Calculated properties

Within RPBE on r2SCAN geometries, one impact of a neutral 25 eV Kr atom on Mo(110) with 0.5 ML O in threefold hollows, (2×1) (normal incidence (θ = 0°), target point 0.1 Å from the highest Mo atom, passing 1.77 Å from O 1.1 Å above the top and 1.78 Å from O 1.1 Å above the top, slab held at 0 K, at F_max on the projectile) (remark: not checked against measurements; one trajectory, not a mean) is found to have a PE vs. resting slab + distant projectile of 15.53 eV.
An Al(Si)-v(C) pair in 3C-silicon carbide [F-43m, #216] (3C polytype, charge 0, spin 1/2, about Cs symmetry, nucleus: Si with 3 C at 1.87 to 1.90 Å, with the most spin) was studied in HSE06, where its site spin magnetisation (Voronoi-cell integration) equals 0.369 electrons, its l = 0 projected spin population in the atom's PAW sphere equals 0.040 electrons, its p-orbital spin population in the atom's PAW sphere equals 0.138 electrons and its d-orbital spin population in the atom's PAW sphere equals 0.003 electrons.
Within r2SCAN+rVV10//rev-vdW-DF2, the reaction Ru(acac)2(CO)2* → Ru(acac)2(CO)* + CO* on Al/Ru-terminated RuAl(110) (acac: acetylacetonate) (remark: the same calculation in rev-vdW-DF2 missed its lab check; the slab's lower magnetic state isn't used) is found to have an activation energy from the adsorbed reactant of 0.51 eV and a transition-state energy referenced to the vapor-phase reactant of -3.18 eV.
Within HISS, a Ga vacancy near the interface of a SiO2 layer on a GaN(1-100) substrate (3.4 Å into the GaN from interface 2, at a site bonded to 4 N, Fermi level at the VBM of GaN, against α-Ga) (remark: one site in one model; a broken-symmetry spin state; a hybrid's energy for a metal is a doubtful reference; not checked against measurements) is found to have a defect formation energy in charge state +1 of 6.72 eV.
The reaction Sn-O-H* + Zr(NMe2)4 → Sn-O-Zr(NMe2)3* + HNMe2 (next cycle's ligand exchange; following O-H* + SnCl4 → O-SnCl3* + HCl and then O-SnCl3* + H2O → O-SnCl2(OH)* + HCl and then O-SnCl2(OH)* + H2O → O-SnCl(OH)2* + HCl and then O-SnCl(OH)2* + H2O → O-Sn(OH)3* + HCl; the grafted Sn is bonded to one O and one OH of the surface) on α-cristobalite SiO2(101) with 4.9 single silanols per nm² (1.63 nm² cell) was studied in r2SCAN+rVV10 (remark: the starting surface has a lower form), where its Δμ_z per cell (z outward, surface after the step minus surface before, any gaseous product removed) equals 0.55 e Å.
Within PBEsol, Sn substituting for Au at the Σ9 (221)[1-10] symmetric tilt grain boundary in fcc Au (one Sn atom per 0.51 nm² of boundary, pulled along its normal at 0 K with the lateral lattice held, 76-site bicrystal 5.8 Å across at its narrowest with boundaries 13 Å apart) (remark: not checked against measurements; usually a few % past an instability) is found to have a theoretical strength σ_th (maximum normal stress in tension) of 10.2 GPa.
An In atom (bonded to 6 O; 3.11 Å from the defect) at interstitial H (charge -1; as a hydroxyl; nearest metals Ga at 2.5 Å, In at 2.6 Å, In at 2.6 Å, Ga at 2.6 Å and In at 3.1 Å) in amorphous indium gallium zinc oxide with an atomic ratio of In:Ga:Zn = 3:1:1 was studied in r2SCAN (remark: such values missed their lab check, which had only other elements; a learned potential made the glass; metals trap two of the electrons, and in HSE06 such forms are almost never as stable as charge +1), where its ¹¹⁵In C_Q equals 171 MHz and its electric field gradient asymmetry parameter equals 0.27.
the surface reaction SiH3CH3* → SiH2CH3* + H* over NiSi(111) (Ni/Si termination) at an iPr-dad coverage of 0.6 per nm² (1.54 nm² cell, iPr-dad: 1,4-diisopropyl-1,4-diazabutadiene) was studied in r2SCAN+rVV10//rev-vdW-DF2 (remark: the same calculation in rev-vdW-DF2 missed its lab check on clean surfaces' barriers; an adsorbed state may be short-lived; the saddle is mainly another motion than the bond's breaking), where its activation energy from the adsorbed reactant equals 0.16 eV.
Within PBEsol, a H(i)-v(Cu) pair in CuAl [C2/m, #12] (Cu vacancy on Wyckoff 4i, NN Al at 2.49 Å, β = 125°) (remark: not checked against measurements) is found to have a formation energy relative to the most stable H site in the extreme Cu-rich limit, where a native defect has zero formation energy of 0.31 eV, a formation energy relative to the most stable H site in the extreme Al-rich limit, where a native defect has zero formation energy of 0.00 eV and a formation energy relative to the most stable H site, at the midpoint of the chemical potential range of 0.07 eV.
interstitial oxygen in amorphous indium gallium zinc oxide (In:Ga:Zn = 2:1:2) (charge -1, with O bonded to Zn at 1.89 Å, Zn at 1.94 Å, Zn at 2.00 Å, In at 2.46 Å) was studied in r2SCAN (remark: a learned potential made the glass), where its net atomic charge of that O from Bader analysis equals -1.14 e.
a HfS2/CuInP2Se6 heterostructure (monolayer on polar monolayer) (√3×√3-on-1×1 heterostructure, rotation angle θ = 30°, misfit strain in the polar layer, which is polarized toward the HfS2 on its Cu-containing side) was studied in HSE06 on r2SCAN+rVV10 geometries (remark: not checked against measurements), where its VBM vs. top-side vacuum level at Γ (supercell, folded BZ) equals -5.924 eV, its wavefunction weight on layer 1 from the bottom at the valence band edge E_v equals 100 %, its wavefunction weight on layer 2 from the bottom at the valence band edge E_v equals 0.00 %, its conduction band minimum relative to the vacuum above, at M in the supercell's folded zone equals -4.935 eV, its layer 1 character of the conduction-band minimum (bottom layer = 1) equals 1 % and its layer 2 character of the conduction-band minimum (bottom layer = 1) equals 99 %.
Within HSE06 ΔSCF on r2SCAN+rVV10 geometries, an Al atom (bonded to 3 Cl, and to O of the surface) of intact adsorbed AlCl3 on fluorinated monoclinic HfO2(001), with 7.6 bridging F per nm² (coverage 0.95 per nm²) (remark: its lab check passed, but had no case like this; one of several forms of this termination; the surface is metastable, as it has a lower form; its calibration, in a metal, may not carry over) is found to have an Al 2p3/2 binding energy (referenced to the vacuum level of the adsorbate-free surface, calibrated to one measured line) of 80.76 eV.
the F-43m BAs host with tellurium incorporated at 1.56% of the arsenic lattice positions (5.7×10²⁰ cm⁻³) (neutral dopants in a periodic supercell, undoped r2SCAN lattice parameters, without SOC) was studied in LAK on r2SCAN geometries (remark: the same calculation in HSE06 missed its lab check), where its calculated carrier-induced bandgap shift at matched electron density (undoped host, uniform neutralising background) equals -0.004 eV, its electron effective mass from the plasma frequency (undoped host in jellium, same n) equals 0.335 m_e and its unscreened ω_p of the jellium-compensated pristine host at equal electron concentration equals 1.53 eV.
A Fe(Ga)-Ge(Ga) pair in gallium nitride (charge 0, spin 2, about C1 symmetry, nucleus: Ga with 4 N at 1.94 to 1.95 Å, 3.22 Å from the atom with the most spin) was studied in HSE06 (remark: the sign means little, as η is near 1), where its nuclear quadrupole coupling constant (NQCC) of gallium-69 equals -5.28 MHz and its asymmetry parameter η equals 0.98.
Mode I cleavage on (11-20) in tantalum nitride [P-62m, #189] (ε-phase, cleavage through a 1.58 Å interlayer gap giving N and Ta terminations on the two halves) was studied in r2SCAN (remark: r2SCAN probably overstates the clean faces' magnetism), where its unrelaxed E_sep (opening δ = 0.15 Å) equals 0.274 J m-2, its unrelaxed E_sep (opening δ = 0.3 Å) equals 0.915 J m-2, its unrelaxed E_sep (opening δ = 0.45 Å) equals 1.720 J m-2, its unrelaxed E_sep (opening δ = 0.5 Å) equals 2.001 J m-2, its unrelaxed E_sep (opening δ = 0.6 Å) equals 2.560 J m-2 and its unrelaxed E_sep (opening δ = 0.8 Å) equals 3.601 J m-2.
Within TASK on r2SCAN geometries, β-Ga2O3 (C2/m) with Y on 8.33% of the Ga sites (3.2×10²¹ cm⁻³) (periodic array of neutral dopants, site beside 6 O, at the undoped r2SCAN lattice, no spin-orbit coupling) (remark: not checked against measurements) is found to have a number of mobile carriers per dopant in the bands of the host of 0.00.